r²SCAN gives monoclinic Mg<sub>2</sub>Au<sub>3</sub>TaO<sub>6</sub> (C2/m, monoclinic) a calculated density of 9.85 g/cm^3, a ΔE vs. competing phases of 37 meV atom⁻¹ and a cohesive energy of 5.16 eV/atom. r2SCAN+rVV10 predicts that tetragonal indium arsenate (InAsO<sub>4</sub>) (I4<sub>1</sub>/a, tetragonal) has a calculated density of 6.52 g/cm^3 and a cohesive energy of 4.50 eV/atom.